Q: What does transition-state theory on HSE06-D3(BJ)//r2SCAN+rVV10 with a CCSD(T) cluster correction give for the reaction N-H* + AlMe2(OiPr) → N-AlMe(OiPr)* + CH4 (first ligand exchange) on Si(100)-(2×1), with one NH2 and one H on each dimer, and every NH2 on the same side of the row (1.18 nm² cell) (remark: r2SCAN+rVV10 missed its lab check on barriers)?
A: The log10 of the rate constant of crossing the barrier in s⁻¹ (from the adsorbed state, 100 °C) is -3.8, the log10 of the rate constant of crossing the barrier in s⁻¹ (from the adsorbed state, 200 °C) is -0.3, the log10 of the rate constant of crossing the barrier in s⁻¹ (from the adsorbed state, 300 °C) is 2.0 and the log10 of the rate constant of crossing the barrier in s⁻¹ (from the adsorbed state, 400 °C) is 3.7.